Formula  Symmetry  Theory  Result
Cd₂TeSe  P4̄m2, No. 115  r2SCAN+rVV10 and r2SCAN  Fröhlich coupling constant α for electrons 0.320; electron polaron stabilization energy 7.4 meV; electron polaron mass 0.094 m₀; hole Fröhlich parameter α_h 0.742; hole polaron binding energy 17 meV; average LO phonon energy 23 meV
GaAgSeS  Cc, No. 9  r2SCAN meta-GGA  Fröhlich coupling constant α for electrons 0.354; electron polaron stabilization energy 11 meV; electron polaron mass 0.15 m₀; hole Fröhlich parameter α_h 0.708; hole polaron binding energy 21 meV; average LO phonon energy 30 meV
Ru₃Ti₂Sb₂  R3m, No. 160  r2SCAN meta-GGA  Fröhlich coupling constant α for electrons 0.332; electron polaron stabilization energy 12 meV; electron polaron mass 0.75 m₀; hole Fröhlich parameter α_h 0.307; hole polaron binding energy 11 meV; m_pol (holes) 0.60 m₀
MoLa₂O₆  I4₁/acd, No. 142  r2SCAN meta-GGA  Fröhlich coupling constant α for electrons 5.88; hole Fröhlich parameter α_h 5.54; average LO phonon energy 55 meV
Ba3SrMo4O16  P1  r2SCAN meta-GGA  Fröhlich coupling constant α for electrons 6.44; hole Fröhlich parameter α_h 7.94; average LO phonon energy 41 meV
La₂SrO₄  Fd3̄m, No. 227  r2SCAN meta-GGA  Fröhlich coupling constant α for electrons 2.38; electron polaron stabilization energy 145 meV; electron polaron mass 0.82 m₀; average LO phonon energy 59 meV
SnPtSe  P2₁3, No. 198  r2SCAN meta-GGA  Fröhlich coupling constant α for electrons 0.367; electron polaron stabilization energy 7.7 meV; electron polaron mass 1.5 m₀; hole Fröhlich parameter α_h 0.177; hole polaron binding energy 3.7 meV; m_pol (holes) 0.32 m₀
K3MoO(SH)S3  Pmn21  r2SCAN+rVV10 and r2SCAN  Fröhlich coupling constant α for electrons 4.69; electron polaron stabilization energy 129 meV; average LO phonon energy 26 meV